Simulation summary

PdGeO4 [P2/m] | r2SCAN, quasi-harmonic to first order | r²SCAN orientation-averaged coefficient of linear thermal expansion at 300 K 6.3 ppm/K | r²SCAN mean coefficient of linear thermal expansion (CLTE) between 300 and 1000 K 8.1 ppm/K | mode-averaged Grüneisen parameter at 300 K calculated with the r²SCAN functional 1.41 | constant-volume thermal pressure coefficient at 300 K from the r2SCAN functional 4.10 MPa/K
SrMg2TeO6 [C2/m] | r2SCAN meta-GGA | compression modulus 89 GPa
In2Sn [P-3m1] | rev-vdW-DF2 | mass density 7.09 g/cc | energy above the convex hull of competing phases 9 meV atom⁻¹ | total DOS at the Fermi energy 0.54 per eV per atom
V4CN3 [P-6m2] | r2SCAN meta-GGA (remark: the magnetic order is undecided) | net magnetization 0.08 Bohr magnetons per atom
Zn2Ga2O5 [Cm] | r2SCAN meta-GGA | mass density 4.87 g/cc | energy above the convex hull of competing phases 111 meV atom⁻¹ | cohesive energy per atom 4.35 eV atom⁻¹
VReS4 [Pnma] | HSE06 hybrid DFT | calculated smallest direct gap 1.58 eV | calculated band gap with SOC 1.21 eV
La5Zn2O2 [Ima2], (110)-oriented surface | r2SCAN+rVV10 | surface formation energy 1.02 J m-2
KLuMg6Se2S6 [R-3m] | HSE06 hybrid DFT | calculated smallest direct gap 2.92 eV | mass density 3.06 g/cc | energy above the convex hull of competing phases 41 meV atom⁻¹
BaPt2Cu [R-3m] | r2SCAN meta-GGA | mass density 10.40 g/cc | energy above the convex hull of competing phases 102 meV atom⁻¹ | cohesive energy per atom 4.87 eV atom⁻¹ | total DOS at the Fermi energy 0.53 per eV per atom
Ta5Nb2 [P6/mmm], (30-31) surface | r2SCAN meta-GGA | surface formation energy 2.50 J m-2
NaErO2 [R-3m] | r2SCAN meta-GGA (remark: 4f moments left out) | net magnetization 0.00 Bohr magnetons per atom
Li5AgB6C6 [R-3m] | r2SCAN meta-GGA | mass density 3.23 g/cc | energy above the convex hull of competing phases 52 meV atom⁻¹ | cohesive energy per atom 5.53 eV atom⁻¹
Ag2ZnGeTe4 [Pc] | r2SCAN+rVV10 | phonon thermal conductivity κ_ph in the direction where it is highest, from the Boltzmann equation with r2SCAN at 300 K 1.01 W/mK
MgCd2PI3 [Pm] | r2SCAN+rVV10 | net magnetization 0.00 Bohr magnetons per atom
AgCd2GaS4 [Pmn2_1], carriers: holes, per-atom: 0.1 | r2SCAN meta-GGA | superconducting T_c at 0.1 holes/atom (r2SCAN) 0.2 K | T_c (anisotropic, r2SCAN, 0.1 holes/atom) 0.3 K | r2SCAN λ_ep at a hole doping of 0.1 h⁺/atom 0.39 | r2SCAN ω_ln for hole doping of 0.1 per atom 8.0 meV
Na12MgZn12In4Ge16 [I-43m] | r2SCAN, from the optical spectrum | ħω_p (Drude) 1.89 eV